{"compound": "ZnMe2 adsorbed on Si(100)-(2×1), with one H on each dimer atom", "system": "coverage 0.85 per nm², reacted: split into ZnCH3 (on Si) and CH3 (on Si), 1 Zn-C bond opened", "method": "rev-vdW-DF2//r2SCAN+rVV10", "remark": "not checked against measurements; other products may be lower", "reactive adsorption energy from the gas (negative if exothermic) [eV]": -0.52}
{"compound": "AlEt3 adsorbed on amorphous SiO2 with 4.1 Si-CH3 per nm²", "system": "coverage 0.69 per nm², reacted: split into AlC4H10 (on O) and C2H5 (on Si), 1 Al-C bond opened", "method": "HSE06-D3//r2SCAN+rVV10", "remark": "not checked against measurements; one small patch, and a learned potential made the glass; counts from the monomer, though the vapour can be largely dimers; other products may be lower", "reactive adsorption energy from the gas (negative if exothermic) [eV]": -1.88}